DFT results

S diffusion along the Σ7 (321)[-111] symmetric tilt grain boundary in fcc Ir / RPBE (remark: the same calculation in r2SCAN missed its lab check) / migration barrier of the S_Ir–V_Ir complex in the [-111] direction 1.57 eV / migration barrier of the S_Ir–V_Ir complex in the [1-45] direction 1.72 eV / energy barrier for S interstitial or interstitialcy migration along [-111] 1.06 eV / energy barrier for S interstitial or interstitialcy migration along [1-45] 1.45 eV
S diffusion along the coincidence interface of Ir(111) with bcc Ta(110), matched at 6:5 surface cells, rotated by 19.5°, Ta strained by 0.8% and -1.3% / r²SCAN (remark: this method missed its lab check; an idealized interface; metastable, as the host can rebuild around the defect; may depend on the cell's width) / migration barrier of the S_Ir–V_Ir complex in the [-101] direction 2.13 eV / migration barrier of the S_Ir–V_Ir complex in the [1-21] direction 2.13 eV